| Crystal | Symmetry | Case | Method | Remark | Result |
|---|---|---|---|---|---|
| CaF$_{2}$ | Fm$\bar{3}$m, #225 | Si$_\text{i}$ diffusion, path: the lowest for long-range travel, charge 0 | DFT-HSE06 | not checked against measurements | activation barrier for hopping 0.41 eV |
| diffusion of the pair of substitutional S and a vacancy on Si sites along the Σ3 (112)[1-10] symmetric tilt grain boundary in fluorite CoSi2 | - | - | DFT-r2SCAN | not checked against measurements | migration barrier along [1$\bar{1}$0] 1.58 eV; migration barrier along [11$\bar{1}$] 2.42 eV; excess migration barrier over bulk for the easiest direction -0.50 eV; migration barrier in the easiest direction minus the bulk's, plus the segregation energy -1.40 eV |